DFT results

PBEsol on r2SCAN+rVV10 geometries run on wurtzite AlN(0001) film sandwiched between two Pt(111) electrodes under short-circuit boundary conditions, 8 cation planes thick, fcc Pt strained to fit the film, abrupt single-domain model, with 1/3 N added for each outermost cation at its top interface, polarized toward the top interface (remark: not checked against measurements; an electrode reconstructed; an electrode reconstructed in the reference capacitor; includes any change in the interface's reconstruction) finished: nitrogen addition energy measured from the stoichiometric interface, with an uncorrected N₂ reference at 0 K = 1.09 eV per N added
r2SCAN+rVV10 run on wurtzite Al₀.₆₇Sc₀.₃₃N(0001) film sandwiched between two W(110) electrodes under short-circuit boundary conditions, 8 cation planes thick, ordered alloy with zigzag chains of the rarer cation, bcc W strained to fit the film, abrupt single-domain model, with 1 N added for each outermost cation at its top interface, polarized toward the top interface (remark: not checked against measurements; includes any change in the interface's reconstruction) finished: nitrogen addition energy measured from the stoichiometric interface, with an uncorrected N₂ reference at 0 K = -1.95 eV per N added
PBEsol on r2SCAN+rVV10 geometries run on short-circuited W(110)/ZrO₂(001)/W(110) capacitor with a polar Pca2_1 film, 8 cation planes thick, bcc W strained to fit the film, abrupt single-domain model, polarization counted from cubic fluorite, with 1/2 N added for each outermost cation at its top interface, polarized away from the top interface (remark: not checked against measurements; includes any change in the interface's reconstruction) finished: nitrogen addition energy measured from the stoichiometric interface, with an uncorrected N₂ reference at 0 K = -2.19 eV per N added